{"formula": "4H-CSi", "case": "Ru substituting for Si (Ru_{Si}), 4H polytype, charge -1, spin 1/2, on the hexagonal site of Si, about Cs symmetry, nucleus: Si with 4 C at 1.85 to 1.90 Å, 3.09 Å from the atom with the most spin, mean of 2 alike", "xc": "DFT-HSE06", "remark": "the isotropic part lacks core polarization", "A_iso(²⁹Si) [MHz]": -18.4, "b(²⁹Si) (A∥ = a + 2b) [MHz]": -1.37}
{"formula": "diamond cubic Si", "case": "Au–Li defect pair (Au_{Si}–Li_{i}), charge -1, spin 1/2, about C1 symmetry, nucleus: Si with 4 Si at 2.36 to 2.37 Å, 5.85 Å from the atom with the most spin", "xc": "DD-PBE0 on HSE06 geometries", "remark": "the isotropic part lacks core polarization", "A_iso(²⁹Si) [MHz]": -22.1, "b(²⁹Si) (A∥ = a + 2b) [MHz]": -3.71}